Calculated properties

formula & case & theory & remark & result \\
\hline
the reaction Mo(NH2)(Cp)* → MoCp(NH)* + H* on Mo/N-terminated β-Mo2N(001) & - & harmonic transition-state theory on optB88-vdW//rev-vdW-DF2 & the same calculation in rev-vdW-DF2 missed its lab check on barriers & log10 of the forward rate coefficient in s⁻¹ at 200 °C 4.1; log10 of the forward rate coefficient in s⁻¹ at 300 °C 5.6; log10 of the forward rate coefficient in s⁻¹ at 400 °C 6.8; log10 of the site-normalized backward rate constant in s⁻¹ at unit coverages, 300 °C 0.9 \\
reaction HI* → H* + I* on N-terminated ε-TaN(10-11) & - & harmonic transition-state theory on r²SCAN+rVV10//rev-vdW-DF2 & the same calculation in rev-vdW-DF2 missed its lab check on barriers & log10 of the forward rate coefficient in s⁻¹ at 200 °C 10.9; log10 of the forward rate coefficient in s⁻¹ at 300 °C 11.2; log10 of the forward rate coefficient in s⁻¹ at 400 °C 11.5; log10 of the site-normalized backward rate constant in s⁻¹ at unit coverages, 300 °C -11.7; base-10 logarithm of the reactive sticking coefficient at 300 °C 0.0 \\
reaction CH3CH2C* → CH3CHC* + H* on Si-terminated ZrSi2(021) (axes c < a < b) & - & harmonic transition-state theory on r²SCAN+rVV10//rev-vdW-DF2 & the same calculation in rev-vdW-DF2 missed its lab check on barriers & log10 of the forward rate coefficient in s⁻¹ at 200 °C 4.2; log10 of the forward rate coefficient in s⁻¹ at 300 °C 5.6; log10 of the forward rate coefficient in s⁻¹ at 400 °C 6.7; log10 of the site-normalized backward rate constant in s⁻¹ at unit coverages, 300 °C 6.3 \\
the reaction Ru(tmm)(CO)* → Ru(CO)* + tmm* on Ru(10-11) & tmm: trimethylenemethane & harmonic transition-state theory on optB88-vdW//rev-vdW-DF2 & the same calculation in rev-vdW-DF2 missed its lab check on barriers; no saddle was found on the path & log10 of the forward rate coefficient in s⁻¹ at 200 °C 6.8; log10 of the forward rate coefficient in s⁻¹ at 300 °C 8.1; log10 of the forward rate coefficient in s⁻¹ at 400 °C 9.0; log10 of the site-normalized backward rate constant in s⁻¹ at unit coverages, 300 °C 7.2 \\
the reaction SiH2F2* → SiH2F* + F* on W(110) & - & harmonic transition-state theory on rev-vdW-DF2 & this method missed its lab check on barriers; it probably has a faster way to split & log10 of the forward rate coefficient in s⁻¹ at 200 °C 8.4; log10 of the forward rate coefficient in s⁻¹ at 300 °C 9.1; log10 of the forward rate coefficient in s⁻¹ at 400 °C 9.6; log10 of the site-normalized backward rate constant in s⁻¹ at unit coverages, 300 °C 9.9; base-10 logarithm of the reactive sticking coefficient at 300 °C 0.0 \\
BO* → B* + O* on Al-terminated θ-CuAl2(001) & - & harmonic transition-state theory on r²SCAN+rVV10//rev-vdW-DF2 & the same calculation in rev-vdW-DF2 missed its lab check on barriers & log10 of the forward rate coefficient in s⁻¹ at 200 °C 6.9; log10 of the forward rate coefficient in s⁻¹ at 300 °C 7.9; log10 of the forward rate coefficient in s⁻¹ at 400 °C 8.6; log10 of the site-normalized backward rate constant in s⁻¹ at unit coverages, 300 °C 1.6 \\
surface reaction CH2OH_ads → HCHO_ads + H_ads on single-crystal Ir(211) & - & harmonic transition-state theory on optB88-vdW//rev-vdW-DF2 & the same calculation in rev-vdW-DF2 missed its lab check on barriers & log10 of the forward rate coefficient in s⁻¹ at 200 °C 7.7; log10 of the forward rate coefficient in s⁻¹ at 300 °C 8.5; log10 of the forward rate coefficient in s⁻¹ at 400 °C 9.2; log10 of the site-normalized backward rate constant in s⁻¹ at unit coverages, 300 °C 3.4 \\
the reaction CHCHCHCCHO* + O* → CHCHCHCCO* + OH* on Cu(111) & - & harmonic transition-state theory on optB88-vdW//rev-vdW-DF2 & the same calculation in rev-vdW-DF2 missed its lab check on barriers & common logarithm of the rate constant of the forward reaction in s⁻¹ per site, at 200 °C and unit coverages -0.1; common logarithm of the rate constant of the forward reaction in s⁻¹ per site, at 300 °C and unit coverages 2.3; common logarithm of the rate constant of the forward reaction in s⁻¹ per site, at 400 °C and unit coverages 4.0; log10 of the site-normalized backward rate constant in s⁻¹ at unit coverages, 300 °C 0.8 \\
TiCl4* + AlI2* -> AlClI2* + TiCl3* on γ-TiAl(110) with Al termination & - & harmonic transition-state theory on rev-vdW-DF2 & this method missed its lab check on barriers; further bonds break past the saddle & common logarithm of the rate constant of the forward reaction in s⁻¹ per site, at 200 °C and unit coverages 8.3; common logarithm of the rate constant of the forward reaction in s⁻¹ per site, at 300 °C and unit coverages 9.1; common logarithm of the rate constant of the forward reaction in s⁻¹ per site, at 400 °C and unit coverages 9.7; log10 of the site-normalized backward rate constant in s⁻¹ at unit coverages, 300 °C 11.7 \\
reaction H2* + F* → HF* + H* on Si-terminated C54-TiSi2(111) & - & harmonic transition-state theory on optB88-vdW//rev-vdW-DF2 & the same calculation in rev-vdW-DF2 missed its lab check on barriers; DFT didn't follow the whole path & common logarithm of the rate constant of the forward reaction in s⁻¹ per site, at 200 °C and unit coverages -3.3; common logarithm of the rate constant of the forward reaction in s⁻¹ per site, at 300 °C and unit coverages -1.2; common logarithm of the rate constant of the forward reaction in s⁻¹ per site, at 400 °C and unit coverages 0.3; log10 of the site-normalized backward rate constant in s⁻¹ at unit coverages, 300 °C 8.6 \\
CH3CNHCH3(ads) → CH3CNHCH2(ads) + H(ads) on Ni-terminated δ-Ni2Si(100) (axes b < a < c) & - & harmonic transition-state theory on optB88-vdW//rev-vdW-DF2 & the same calculation in rev-vdW-DF2 missed its lab check on barriers & log10 of the forward rate coefficient in s⁻¹ at 200 °C 5.0; log10 of the forward rate coefficient in s⁻¹ at 300 °C 6.3; log10 of the forward rate coefficient in s⁻¹ at 400 °C 7.3; log10 of the site-normalized backward rate constant in s⁻¹ at unit coverages, 300 °C 8.0 \\
CH3CH(CH3)CH(CH3)CH3* → CH3CH(CH3)C(CH3)CH3* + H* on the Al-terminated RuAl(100) surface & - & harmonic transition-state theory on r²SCAN+rVV10//rev-vdW-DF2 & the same calculation in rev-vdW-DF2 missed its lab check on barriers & log10 of the forward rate coefficient in s⁻¹ at 200 °C -5.8; log10 of the forward rate coefficient in s⁻¹ at 300 °C -2.8; log10 of the forward rate coefficient in s⁻¹ at 400 °C -0.7; log10 of the site-normalized backward rate constant in s⁻¹ at unit coverages, 300 °C 2.4; base-10 logarithm of the reactive sticking coefficient at 300 °C -14.4 \\
surface reaction CH3CH2C(O)CHCHCCHCH_ads → CH3CH2C(O)CCHCCHCH_ads + H_ads on single-crystal Mo(110) & - & harmonic transition-state theory on r²SCAN+rVV10//rev-vdW-DF2 & the same calculation in rev-vdW-DF2 missed its lab check on barriers & log10 of the forward rate coefficient in s⁻¹ at 200 °C 10.5; log10 of the forward rate coefficient in s⁻¹ at 300 °C 11.0; log10 of the forward rate coefficient in s⁻¹ at 400 °C 11.4; log10 of the site-normalized backward rate constant in s⁻¹ at unit coverages, 300 °C 4.3 \\
CH3CH(CH3)NCH* → CH3C(CH3)NCH* + H* on the Si-terminated CoSi2(111) surface & - & harmonic transition-state theory on r²SCAN+rVV10//rev-vdW-DF2 & the same calculation in rev-vdW-DF2 missed its lab check on barriers & log10 of the forward rate coefficient in s⁻¹ at 200 °C 1.5; log10 of the forward rate coefficient in s⁻¹ at 300 °C 3.5; log10 of the forward rate coefficient in s⁻¹ at 400 °C 4.8; log10 of the site-normalized backward rate constant in s⁻¹ at unit coverages, 300 °C 4.6 \\
SiClOCH3* → SiOCH3* + Cl* on the Si-terminated TaSi2(10-12) surface & - & harmonic transition-state theory on r²SCAN+rVV10//rev-vdW-DF2 & the same calculation in rev-vdW-DF2 missed its lab check on barriers & log10 of the forward rate coefficient in s⁻¹ at 200 °C 8.6; log10 of the forward rate coefficient in s⁻¹ at 300 °C 9.4; log10 of the forward rate coefficient in s⁻¹ at 400 °C 10.0; log10 of the site-normalized backward rate constant in s⁻¹ at unit coverages, 300 °C 4.4 \\
MoOI4(ads) → MoI4(ads) + O(ads) on tetragonal MoSi2(110) (Mo/Si termination) & - & harmonic transition-state theory on rev-vdW-DF2 & this method missed its lab check on barriers & log10 of the forward rate coefficient in s⁻¹ at 200 °C 4.0; log10 of the forward rate coefficient in s⁻¹ at 300 °C 5.5; log10 of the forward rate coefficient in s⁻¹ at 400 °C 6.5; log10 of the site-normalized backward rate constant in s⁻¹ at unit coverages, 300 °C 0.4; base-10 logarithm of the reactive sticking coefficient at 300 °C 0.0 \\
surface reaction CCHCHCCHC(C)O_ads → CCHCHCCHCC_ads + O_ads on single-crystal Rh(211) & - & harmonic transition-state theory on optB88-vdW//rev-vdW-DF2 & the same calculation in rev-vdW-DF2 missed its lab check on barriers & log10 of the forward rate coefficient in s⁻¹ at 200 °C 4.8; log10 of the forward rate coefficient in s⁻¹ at 300 °C 6.3; log10 of the forward rate coefficient in s⁻¹ at 400 °C 7.4; log10 of the site-normalized backward rate constant in s⁻¹ at unit coverages, 300 °C 3.2 \\
SiI3CH2CHCH2(ads) → CH2CHCH2(ads) + SiI3(ads) on PtSi(011) with Si termination, axes b < a < c & - & harmonic transition-state theory on optB88-vdW//rev-vdW-DF2 & the same calculation in rev-vdW-DF2 missed its lab check on barriers; a much lower path may exist; only an estimate, as no saddle converged & log10 of the forward rate coefficient in s⁻¹ at 200 °C -0.4; log10 of the forward rate coefficient in s⁻¹ at 300 °C 2.2; log10 of the forward rate coefficient in s⁻¹ at 400 °C 4.0; base-10 logarithm of the reactive sticking coefficient at 300 °C -0.4 \\
surface reaction SiCl2F2* → SiClF2* + Cl* on the Si-terminated IrSi(011) surface (axes b < a < c) & - & harmonic transition-state theory on RPBE//rev-vdW-DF2 & the reactant is unbound in this method, so this means little & log10 of the forward rate coefficient in s⁻¹ at 200 °C 1.9; log10 of the forward rate coefficient in s⁻¹ at 300 °C 3.7; log10 of the forward rate coefficient in s⁻¹ at 400 °C 4.9 \\
the reaction SiF* + H* → HF* + Si* on Si-terminated Mo3Si(110) & - & harmonic transition-state theory on rev-vdW-DF2 & this method missed its lab check on barriers & common logarithm of the rate constant of the forward reaction in s⁻¹ per site, at 200 °C and unit coverages -4.2; common logarithm of the rate constant of the forward reaction in s⁻¹ per site, at 300 °C and unit coverages -1.1; common logarithm of the rate constant of the forward reaction in s⁻¹ per site, at 400 °C and unit coverages 1.1; log10 of the site-normalized backward rate constant in s⁻¹ at unit coverages, 300 °C 6.0 \\
reaction Co(NO)* → Co* + NO* on Co/Si-terminated CoSi(100) precovered with 15.4 Si per nm² & slab area 1.17 × 10⁻¹⁴ cm² per cell & harmonic transition-state theory on optB88-vdW//rev-vdW-DF2 & the same calculation in rev-vdW-DF2 missed its lab check on clean surfaces' barriers; the surface itself rearranges; the program warned about an electronic state; the layer rearranges into a higher form than its reference, and a lower one may exist & log10 of the forward rate coefficient in s⁻¹ at 200 °C 4.2; log10 of the forward rate coefficient in s⁻¹ at 300 °C 5.8; log10 of the forward rate coefficient in s⁻¹ at 400 °C 6.9 \\
F atom transfer from adsorbed SiH2F to the Si-terminated (112) surface of tetragonal WSi2, leaving SiH2* & - & harmonic transition-state theory on r²SCAN+rVV10//rev-vdW-DF2 & the same calculation in rev-vdW-DF2 missed its lab check on barriers & log10 of the forward rate coefficient in s⁻¹ at 200 °C 3.9; log10 of the forward rate coefficient in s⁻¹ at 300 °C 5.3; log10 of the forward rate coefficient in s⁻¹ at 400 °C 6.3; log10 of the site-normalized backward rate constant in s⁻¹ at unit coverages, 300 °C 0.0 \\
CH2CHCH2(ads) → CH2CH(ads) + CH2(ads) on NiSi2(111) with Si termination & - & harmonic transition-state theory on optB88-vdW//rev-vdW-DF2 & the same calculation in rev-vdW-DF2 missed its lab check on barriers & log10 of the forward rate coefficient in s⁻¹ at 200 °C -5.1; log10 of the forward rate coefficient in s⁻¹ at 300 °C -1.8; log10 of the forward rate coefficient in s⁻¹ at 400 °C 0.6; log10 of the site-normalized backward rate constant in s⁻¹ at unit coverages, 300 °C 2.6 \\
CH3NH(ads) → CH3(ads) + NH(ads) on Al3Ta(110) with Al termination & - & harmonic transition-state theory on rev-vdW-DF2 & this method missed its lab check on barriers; the program warned about an electronic state & log10 of the forward rate coefficient in s⁻¹ at 200 °C -6.4; log10 of the forward rate coefficient in s⁻¹ at 300 °C -2.7; log10 of the forward rate coefficient in s⁻¹ at 400 °C -0.1; log10 of the site-normalized backward rate constant in s⁻¹ at unit coverages, 300 °C -7.0 \\
CH3N(CH)CH3* → CH3N(C)CH3* + H* on Al/Rh-terminated RhAl(110) & - & harmonic transition-state theory on RPBE//rev-vdW-DF2 & - & log10 of the forward rate coefficient in s⁻¹ at 200 °C 7.6; log10 of the forward rate coefficient in s⁻¹ at 300 °C 8.6; log10 of the forward rate coefficient in s⁻¹ at 400 °C 9.2; log10 of the site-normalized backward rate constant in s⁻¹ at unit coverages, 300 °C 4.5 \\
TiN(100), N/Ti-terminated: CH* → C* + H* & - & harmonic transition-state theory on r²SCAN+rVV10//rev-vdW-DF2 & the same calculation in rev-vdW-DF2 missed its lab check on barriers & log10 of the forward rate coefficient in s⁻¹ at 200 °C -0.9; log10 of the forward rate coefficient in s⁻¹ at 300 °C 1.7; log10 of the forward rate coefficient in s⁻¹ at 400 °C 3.5; log10 of the site-normalized backward rate constant in s⁻¹ at unit coverages, 300 °C 8.3 \\
surface reaction NH3* + O* ⟶ NH2* + OH* on the Al/Ir-terminated IrAl(110) slab & - & harmonic transition-state theory on rev-vdW-DF2 & this method missed its lab check on barriers; the saddle has no imaginary mode on a rigid slab & common logarithm of the rate constant of the forward reaction in s⁻¹ per site, at 200 °C and unit coverages 3.1; common logarithm of the rate constant of the forward reaction in s⁻¹ per site, at 300 °C and unit coverages 4.7; common logarithm of the rate constant of the forward reaction in s⁻¹ per site, at 400 °C and unit coverages 5.7; log10 of the site-normalized backward rate constant in s⁻¹ at unit coverages, 300 °C 6.9 \\
CH3N(CH2)CH3* → CH3N(CH)CH3* + H* on Al/Ni-terminated NiAl(110) & - & harmonic transition-state theory on RPBE//rev-vdW-DF2 & - & log10 of the forward rate coefficient in s⁻¹ at 200 °C 5.1; log10 of the forward rate coefficient in s⁻¹ at 300 °C 6.5; log10 of the forward rate coefficient in s⁻¹ at 400 °C 7.5; log10 of the site-normalized backward rate constant in s⁻¹ at unit coverages, 300 °C 8.8 \\
the reaction CH3CH(CH3)NCCHNC(C)CH3* → CH3CH(CH3)NCCHN* + CH3CC* on Al/Co-terminated CoAl(110) & - & harmonic transition-state theory on RPBE//rev-vdW-DF2 & the program warned about an electronic state & log10 of the forward rate coefficient in s⁻¹ at 200 °C 4.2; log10 of the forward rate coefficient in s⁻¹ at 300 °C 5.9; log10 of the forward rate coefficient in s⁻¹ at 400 °C 7.0; log10 of the site-normalized backward rate constant in s⁻¹ at unit coverages, 300 °C 3.4 \\